DFT results

Task: estimate the r²SCAN result for LiAgAl2Te4 in Pc.
Answer: bulk modulus 37 GPa

Task: estimate the r²SCAN result for Fe4CoRh in P3m1.
Answer: bulk modulus 203 GPa

Q: What does r²SCAN+U give for rutile (TiO2)?
A: The bulk modulus is 235 GPa.
In the lab, it shows a bulk modulus of 210.6 GPa (rutile, 298 K, Reuss value from single-crystal elastic constants).

Task: estimate the r²SCAN result for SnMoO2 in C2/m.
Answer: bulk modulus 110 GPa